Computed values

* the aqueous cleavage of the Ti-N bond of TiF3-NHTi(OH)3 (a cluster model of the oxidised surface of a nitride of Ti) by HF with H3O⁺, 3 further explicit waters, etchant at 1 mol/L, its parts already together, a path on which the metal first binds the new group: ωB97M-V/SMD//B3LYP-D4 (remark: this method missed its lab check; includes the metal's uptake of water; the metal may hold too few waters; forms with a further bridge, which can be much lower, were left out) Gibbs free energy of the reactant complex relative to the separated reactants at 25 °C -95.2 kJ/mol, first transition-state free energy referenced to the reactants at infinite separation (titanium–fluorine bond formation, 25 °C) -78.9 kJ/mol, free energy of intermediate 1 (bond not yet cleaved, new ligand other than water bound to the metal) at 25 °C with respect to the separated reactants -87.0 kJ/mol, Gibbs energy of the 2nd intermediate with respect to the infinitely separated reactants at 25 °C (bond retained, new group other than water coordinated to the metal) -138.4 kJ/mol, ΔG(isolated reactants → TS3) at 25 °C with Ti-N bond breaking and H transfer in TS3 -92.6 kJ/mol, Gibbs free energy of the product complex relative to the separated reactants at 25 °C -210.8 kJ/mol
* cubic O3Sc2 [Ia-3, no. 206], interstitial K (K(i)): r²SCAN (remark: this charge state isn't settled) QTAIM charge of the K atom with the defect in the -1 charge state 0.70 e
* vapor-phase conversion of MoCl4 into MoH(SH)Cl4 via H2S oxidative addition: ωB97X-D3(BJ) (remark: a species has a lower, rearranged form; the bond is only partly broken in the product) Hirshfeld charge at the Mo center of the product 0.59 e
* the gas-phase protolysis Rh(CH2CHCHCH2)Cp + CH3CH2OH → Rh(CH2CHCHCH2)(CH3CH2O) + CpH: PBE0-D3(BJ)//ωB97X-D3(BJ) (remark: the same calculation in ωB97M-V missed its lab check on transition metals' reaction enthalpies) enthalpy change of the reaction at 298 K 172.4 kJ/mol
* wurtzite GaN [P6_3mc, no. 186], Al–H complex (Al(Ga)–H(i)), total magnetic moment 1 μB for q = 0 and 0 μB for q = -1: DD-r²SCAN (remark: one charge is never the lowest (negative U); the pair isn't bound at some charges) ΔQ (0/-1) 2.04 amu^½ Å, largest atomic displacement between the 0 and -1 charge states 0.23 angstrom
* bcc Nb, vacancy-assisted diffusion of substitutional Cr on Nb sites, path: the lowest for long-range travel: RPBE (remark: an unconfirmed saddle; the same calculation in PBEsol missed its lab check) lowest eigenvalue of the saddle-point elastic dipole tensor relative to the orientation-averaged ground state (positive for lattice expansion) -0.1 eV, ΔP2 (ΔP1 ≤ ΔP2 ≤ ΔP3), principal values of the saddle-point elastic dipole minus the orientation-averaged ground-state dipole, positive = expansive 6.5 eV, highest principal value of the activation elastic dipole tensor (saddle point minus orientation-averaged ground state, positive for expansion) 6.5 eV
* OH-terminated α-cristobalite SiO2(101) with 4.9 single Si-OH groups per nm², band of the bend of OH bonded to Si (mixed with the Si-O stretch of OH bonded to Si; motion of the slab's own bonds; one mode per cell) at the reacting site after the step O-MoOCl3* + H2S → O-MoOCl2(SH)* + HCl (earlier: MoOCl4 binds at O-H and loses Cl as HCl), 1.6 nm² supercell: GGA-PBEsol (remark: not checked against measurements; the product may have lower forms; less sure, as it couples to atoms that were held; rough, from few k-points) integrated IR absorption intensity per cell, summed over both in-plane polarisations 520 km/mol
* bare (111)-oriented iridium surface, C atom (bonded to O and 2 C; one of 3 alike) of intact adsorbed Ir(acac)3, coverage 0.63 × 10¹⁴ cm⁻²: r²SCAN+rVV10 r(C-O) 1.28 angstrom, minimum C–C bond length 1.39 angstrom, max. C-C bond distance 1.50 angstrom, height above the topmost non-hydrogen atom of the adsorbate-free surface 5.5 angstrom